Crystal & System & Theory & Remark & Core-level Ga 2p binding-energy shift (relative to its element's mean in the defect-free film) [eV] \\
\hline
am-Ga$_{2}$O$_{3}$ & Ga atom (neighbours O at 1.85, 1.87, 1.90 and 1.95 Å; nearest metal Ga at 2.85 Å; 2.15 Å from the defect) at an O vacancy (charge +2; the missing O was bonded to 3 Ga; nearest metals Ga at 2.1 Å, Ga at 2.1 Å, Ga at 2.2 Å, Ga at 3.1 Å and Ga at 3.1 Å) & r2SCAN ΔSCF & not checked against measurements; a learned potential made the glass; without the cell's charged background, about 0.2 eV higher per unit of positive charge & 0.70 \\